Simulation summary

## O1 Zn1, Cu_Zn center, charge 0, spin 1/2, about Cs symmetry, nucleus: Zn with 4 O at 1.97 Å, 3.23 Å from the atom with the most spin
HSE06 results
remark: its structure isn't quite that of the measured centre; the isotropic part lacks core polarization
principal ⁶⁷Zn hyperfine value (smallest in size): 0.24 MHz
principal ⁶⁷Zn hyperfine value (middle in size): 0.51 MHz
principal ⁶⁷Zn hyperfine value (largest in size): 1.26 MHz